amorphous InGaZnO4 cooled from the melt at 270 K/ps, In atom (bonded to 5 O; 2.82 Å from the defect) at interstitial H (charge -1; as a hydroxyl; nearest metals Ga at 2.4 Å, In at 2.5 Å, Zn at 2.5 Å, In at 2.8 Å and In at 2.8 Å); LAK on r2SCAN geometries (remark: such values missed their lab check, which had only other elements; a learned potential made the glass; metals trap two of the electrons, and in HSE06 such forms are almost never as stable as charge +1; includes a lasting rearrangement of the glass); C_Q (e²qQ/h) of ¹¹⁵In 245 MHz
amorphous ternary oxide containing indium and gallium in a mole ratio of 3 to 1, In atom (bonded to 6 O; 3.40 Å from the defect) at interstitial H (charge -1; as H on metal; nearest metals In at 1.7 Å, Ga at 2.3 Å, In at 3.0 Å, Ga at 3.2 Å and Ga at 3.2 Å); HSE06 on r2SCAN geometries (remark: such values missed their lab check, which had only other elements; a learned potential made the glass; the structure isn't a minimum in HSE06; usually not the lowest form at this charge; includes a lasting rearrangement of the glass); C_Q (e²qQ/h) of ¹¹⁵In 157 MHz